Simulation summary

We ran HSE06 on rock-salt BaTe and found that its computed energy band gap is 2.2 eV.

We ran HISS on BaSc2O2 [I4/mmm] and found that its elastic modulus C$_{33}$ is 63.55 GPa, its elastic modulus C$_{44}$ is 12.98 GPa, its ν$_H$ is 0.247, its longitudinal sound velocity v$_l$ (polycrystalline) is 4.767 km s⁻¹, its speed of sound (shear waves, polycrystal) is 2.763 km s⁻¹ and its Debye temperature from elastic constants is 314.6 K.

We ran PBEsol on NaSr2LaTe4 [P2/m] and found that its average electron effective mass is 0.40 mₑ.

We ran PET-OMat-S (machine-learned potential) on NbCo2 [Immm] (remark: without LO-TO splitting) and found that its ω$_{max}$(Γ) is 221 cm⁻¹.